formula, functional, remark, step-down rate per path via exchange with a step-edge atom at 25 °C [s⁻¹]
lone Ni adatom on stepped Ag(111) at the B step (triangular microfacet), transition-state theory on r2SCAN+rVV10, "this method missed its lab check on barriers; the prefactor is assumed, and may be tenfold off", 8.6e+10